DFT results

At the LAK on r²SCAN geometries level, an In atom (neighbours O at 2.06, 2.08, 2.11, 2.14 and 2.17 Å; nearest metal Ga at 3.07 Å; 3.7 Å from the defect) at an O vacancy (charge +1; the missing O was bonded to 1 In, 2 Ga and 1 Zn; nearest metals Ga at 1.8 Å, Zn at 2.1 Å, In at 2.3 Å, Ga at 2.3 Å and Ga at 3.4 Å) in amorphous form of InGaZnO4 (remark: a learned potential made the glass; it may ionize in a larger cell; this form is never the stable one in HSE06) shows a s-projected atomic spin population (PAW sphere) of 0.002 electrons, a p-projected spin density integrated over the atomic PAW sphere of 0.000 electrons and a spin-up minus spin-down d occupation in the atom's PAW sphere of 0.000 electrons.